Simulation summary

crystal  symmetry  system  measured  method  result
SrYGaTe4  No. 162  -  -  r²SCAN  magnetic moment per atom 0.0 Bohr magnetons per atom
YAlB4  No. 191  -  -  r²SCAN  calculated electronic band gap 0.0 eV
Mn2FeReO6  No. 146  -  -  r2SCAN+U  crystallographic density Dx 6.69 g/cm3; energy relative to competing phases 55 meV/atom
Mg2Sc2Te5  No. 8  -  -  r²SCAN  average volume per atom 30 Å^3/atom
LaNb3Te3O18  P-3m1  -  -  PBEsol  magnetic moment per atom 0.0 Bohr magnetons per atom
TaW2N5  No. 63  -  -  r²SCAN  average volume per atom 12 Å^3/atom
beta-AgVO3  No. 8  without spin polarization  AgVO3 (orthorhombic): density 5200 kg/m³  r2SCAN+U+rVV10  crystallographic density Dx 5.62 g/cm3
VBSeS3  P-1  -  -  r2SCAN+rVV10  formation energy per atom -0.7 eV/atom
Rh2Si2Se  No. 14  -  -  r2SCAN+rVV10  formation energy per atom -0.5 eV/atom
LiGaGe3  No. 26  -  -  r²SCAN  average volume per atom 20 Å^3/atom
Na2Ti3N4  No. 164  (01-14) surface  -  r²SCAN  specific surface energy 0.8 J/m^2
ZnCoS2  No. 122  -  -  r2SCAN+rVV10  average volume per atom 19 Å^3/atom